When VCr3Pt12 (P4/mmm) is calculated with r²SCAN, the calculated band gap is 0.00 eV.
We ran r²SCAN on PtCuAl (C2/m) and found that its elastic constant (C46) is -14.1 GPa.
When HgBrF5 (C2/c) is calculated with r2SCAN+rVV10, the mean Bader charge (Hg) is 1.41 e, the mean Bader charge (Br) is 1.53 e and the mean Bader charge (F) is -0.59 e.
When Li2O2 (P4_2/mnm) is calculated with r²SCAN, the electron density of states mass is 2.2 m_e, the effective density of conduction states at 300 K is 7.9e+19 per cm³, the distance to the next conduction band is 0.00 eV, the hole mass is 2.9 m_e, the hole density of states mass is 2.8 m_e and the effective density of valence states at 300 K is 1.2e+20 per cm³.
We ran r²SCAN on Y2ScGaN (P4/mmm) and found that its absorption of a small sphere in water (400 to 700 nm) is 15 μm²/μm³ and its absorption of a small sphere in water (700 to 1350 nm) is 2.7 μm²/μm³.
We ran r2SCAN+rVV10 on Cs3LaTb2Te6 (C2/m) (remark: 4f levels left out) and found that its energy above hull is 5 meV/atom, its density is 5.57 g/cm³ and its formation energy with spin-orbit coupling is -1.683 eV/atom.
When Ba2Fe2Si2C (C2/m) is calculated with r²SCAN, the field gradient Vzz (Si) is 2.65 ×10²¹ V/m², the field gradient's asymmetry (Si) is 0.75, the field gradient Vzz (C) is -3.19 ×10²¹ V/m² and the field gradient's asymmetry (C) is 0.24.
When ScSn2 (Cmcm) is calculated with r²SCAN, the bulk modulus is 69 GPa.